Simulation summary

- In2AlAs3 (space group I-4m2): r2SCAN+rVV10 shifted to the HSE06 gap RI (long-wavelength limit) 3.17, high-frequency dielectric constant 10.0, 589 nm refractive index 3.62, optical birefringence (λ → ∞) 0.004, double refraction for 589 nm light 0.033, photon energy at which the direct absorption coefficient reaches 1 μm⁻¹ 1.22 eV
- TlU(AsO4)2 (space group P-3m1): r2SCAN+U shifted to the HSE06 gap RI (long-wavelength limit) 1.82, high-frequency dielectric constant 3.33, 589 nm refractive index 1.87, optical birefringence (λ → ∞) 0.061, double refraction for 589 nm light 0.064, Abbe number 26